{"formula": "AlLa3Te6(221) surface", "sg": "Cmc21, No. 36", "xc": "r²SCAN+rVV10", "specific surface energy [J m-2]": 0.51}
{"formula": "GeIn2O6Zn(11-20) surface", "sg": "R3, No. 146", "xc": "DFT (r2SCAN)", "specific surface energy [J m-2]": 1.36}
{"formula": "Cu5La2Pd5(021) surface", "sg": "Cmmm, No. 65", "xc": "DFT (r2SCAN)", "specific surface energy [J m-2]": 1.42}
{"formula": "DyIn5Pd(112) surface", "sg": "P4/mmm, No. 123", "xc": "DFT (r2SCAN)", "specific surface energy [J m-2]": 0.71}